DFT results

HF/TFA (210 °C, 15000 Pa)
functional: PBE-D3
remark: the pressure is the additive's, beside 1,000 Pa of HF
helper's saddle energy on nitride: -0.64 eV
helper's share of the nitride's rate: 0.99
helper's saddle energy on oxide: 0.03 eV
log10 of the selectivity for nitride: 5.46

HF + O=C(O)C(F)(F)C(F)(F)F (180 °C, 3000 Pa)
functional: B3LYP-D3(BJ)
remark: the pressure is the additive's, beside 1,000 Pa of HF
helper's saddle energy on nitride: -0.48 eV
helper's saddle energy on oxide: 0.25 eV